HfTiTe4 [P-4m2]; r²SCAN; formation energy from the elements: -0.49 eV atom⁻¹
Sn₂Pb₆Se₅Te₃ [Pm, no. 6]; rVV10 (remark: doubtful: the gap is so narrow that the bands may be inverted); directionally averaged hole effective mass (harmonic mean): 0.116 mₑ
TiSi₃O₈ [C2/m, no. 12]; PBEsol (remark: doubtful: it includes the strain energy of another functional's geometry); formation energy from the elements: -2.76 eV atom⁻¹
Ge2BiSbTeSe4 [Cm], -3.6% biaxial strain in the (100) plane, other dimensions held; PBEsol; calculated electronic band gap: 0.00 eV
Mg₂CdZnO₄ [P4/mmm, no. 123]; PBE; bulk modulus K: 146 GPa
MnFeSe₂ [P4̄m2, no. 115]; r2SCAN+rVV10; density of electronic states g(E) within roughly 0.2 eV on either side of the Fermi level: 0.470 states/eV per atom; average electron speed at the Fermi level: 3.631 10⁵ m/s; near-EF spin polarization: 2.44 %; largest single-site spin moment (m_max): 2.801 μ_B
ZrGeSi₂O₈ [C2, no. 5]; SevenNet-0 (machine-learned potential); formation energy from the elements: -2.59 eV atom⁻¹
GaBO₃ [R3̄c, no. 167], at the lattice parameters of InBO₃; HSEsol; calculated minimum vertical band gap: 3.295 eV